Q: What does r²SCAN give for Zr4HfAlN6 in C2/m?
A: The average Al-site bond length (4 nearest neighbors) is 1.949 angstrom.

Q: What does GGA-PBEsol give for Li4Ba2SrCaP4 in C2/m (-1.5% uniaxial strain along [100])?
A: The calculated direct gap Eg,dir is 0.889 eV.

Task: estimate the HISS result for Mo4Ru6CoNi in Cm (-1.5% uniaxial strain along [001]).
Answer: calculated band gap 0.00 eV

Q: What does GGA-PBEsol give for Hf2ZrTiO8 in P-42m (-1% biaxial strain in the (001) plane)?
A: The V/N is 10.5 Å³/atom.

Task: estimate the LDA result for Al6N4PAs in P3m1.
Answer: mean density of states in a window of roughly ±0.4 eV centred on EF 0.118 states/eV per atom

Q: What does r²SCAN give for Cs2Li2RhO4 in Immm?
A: The calculated band gap is 0.19 eV.

Q: What does r²SCAN give for La2Pt2Pd4B in I4/mmm?
A: The V/N is 17.6 Å³/atom.

Q: What does GGA-PBEsol give for Ti7Mo6 in R-3m?
A: The V/N is 16.3 Å³/atom.

Task: estimate the PET-MAD-S 1.6 (machine-learned potential) result for TaNbAs2 in Pc (remark: without LO-TO splitting).
Answer: highest phonon wavenumber at q = 0 (without LO–TO splitting) 278 cm⁻¹

Task: estimate the vdW-DF2 result for Sn3Si2C3 in Fmm2 (on the lattice of Ge3Si2C3).
Answer: mean density of states in a window of roughly ±0.2 eV centred on EF 0.079 states/eV per atom

Q: What does r²SCAN give for BaLa2CdS5 in I4/mcm (on the lattice of BaLa2ZnS5)?
A: The calculated band gap is 1.52 eV.

Task: estimate the GGA-PBEsol result for LaWO4 in C2/c (+1% biaxial strain in the (010) plane).
Answer: V/N 13.5 Å³/atom